Simulation summary

Pt3AuBi2Sn2 (space group P3m1)
functional: PET-MAD-S 1.6 (machine-learned potential)
remark: doubtful: the cell and its end members may not have kept one structure
alloy formation enthalpy from the P-6m2 parent compounds Pt2BiSn and Au2BiSn: -1.355 meV/atom